Si-I, neutral interstitial copper, 32-atom cell
functional: PBE
greatest distance moved by any host atom: 0.068 Å

Mg3AsBi in Pm
functional: PET-MAD-S 1.6 (machine-learned potential)
K0: 40 GPa

K3NaIn4Te8 in P422
functional: r2SCAN
V/N: 34 A^3/atom

NbYO4 in P21, (100) slab, 15.3 Å film
functional: PBE
EA: 4.4 eV

Al2CuCo in Pmn21, (100) slab, 8.2 Å film
functional: PBEsol
mean nearest-neighbor separation: 2.413 Å
film thickness t from the outermost nuclear positions: 6.810 Å
shortest interatomic distance: 2.339 Å

ordered In0.75Ga0.25Se0.5S0.5 in P3m1, zinc-for-gallium substitution, under -3% of biaxial strain in the (0001) plane, 1 in 4
functional: PBEsol+D3(BJ)
remark: doubtful
total spin moment per cell: 0.000 μB
largest on-site spin moment: 0.000 μB

BaCO3 in C2/m, B substituting for C, 25% B
functional: PBE+D3(BJ)
calculated energy of the lowest unoccupied state relative to the highest occupied state: 0.000 eV

Zr2HfN3 in I4/mmm, (110) slab, 4.6 Å film
functional: PBE
surface energy σ: 1.4 J/m²